As measured, CuS (hexagonal, P63/mmc) has a formation enthalpy of -53 kJ/mol. CuS in P6_3/mmc, No. 194 was studied in r²SCAN, where its energy of formation equals -0.14 eV/atom.
WMoRu2 in P4/mmm, No. 123 was studied in HSE06 (remark: doubtful: it includes the strain energy of another functional's geometry), where its energy of formation equals 0.09 eV/atom.
IrAgS4 in P2/m, No. 10 was studied in r2SCAN+D3(BJ)-ATM+SOC, where its energy of formation equals -0.34 eV/atom.
When unstrained ZnSiAs2 (chalcopyrite, I-42d) is measured, the smallest direct gap is 2.13 eV (300 K, A transition, pseudodirect material). Within B3LYP, chalcopyrite ZnSiAs2 in I-42d, No. 122 (+3.6% [001] uniaxial strain, lateral dimensions fixed) is found to have a computed smallest direct gap of 1.998 eV.
Nb2Pd3Ag in P4mm, No. 99 was studied in LAK, where its density of states within about 0.2 eV of the Fermi level equals 0.614 states/eV per atom.
Within TM, V2RhPt in Cmmm, No. 65 is found to have a computed band gap of 0.00 eV.
Sr2PbS3 in Immm, No. 71 was studied in HSE06, where its density equals 4.867 g/cm³, its mean distance to the nearest neighbour equals 3.001 Å, its lattice constant a equals 4.256 Å, its lattice constant b equals 6.001 Å, its lattice constant c equals 12.79 Å and its mean distance from the Pb site to its 6 nearest neighbours equals 3.014 Å.
Ba2IrAu in R3m, No. 160 (-1.2% biaxial strain parallel to (0001)) was studied in r²SCAN, where its volume equals 38.1 Å³/atom.